{"formula": "monoclinic Hf4MoGe3", "sg": "No. 15", "xc": "r²SCAN", "a-axis length [angstrom]": 11.67, "b lattice parameter [angstrom]": 10.41, "c [angstrom]": 5.276}